Crystal, Symmetry, Functional, Formation energy [eV per atom]
In2PBi, I-42d, MS0, -0.1